DFT results

formula; case; theory; result
[PbF(H2O)3]⁺ in aqueous solution; distorted seesaw, singlet; B3LYP-D4/C-PCM with no outer waters; "Pb–F bond length 2.193 angstrom; shortest Pb–OH2 bond length 2.523 angstrom; length of the longest lead–water bond 2.614 angstrom"
[PbF(OH)(H2O)2](aq); disphenoidal, singlet; B3LYP-D4/C-PCM with no outer waters; "Pb–F bond length 2.220 angstrom; bond length R(Pb–OH) 2.246 angstrom; shortest Pb–OH2 bond length 2.695 angstrom; length of the longest lead–water bond 2.708 angstrom"